First-principles data

cassiterite (tin dioxide), Hg_Sn defect, charge -1, spin 1/2, about C2h symmetry, nucleus: Sn with 6 O at 2.03 to 2.08 Å, 3.72 Å from the atom with the most spin, mean of 2 alike; r2SCAN on HSE06 geometries (remark: rough, as it's sensitive to the k-mesh; the isotropic part lacks core polarization); isotropic ¹¹⁹Sn hyperfine coupling constant A_iso: 39.0 MHz; anisotropic ¹¹⁹Sn hyperfine coupling constant b (A∥ = a + 2b): -2.93 MHz